Simulation summary

compound; case; functional; remark; computed widest gap near the Fermi level [eV]
M-type gadolinium orthotantalate; chromium at the tantalum position (Cr_Ta), 1/4 substitution; HSE06 hybrid DFT; doubtful; 2.557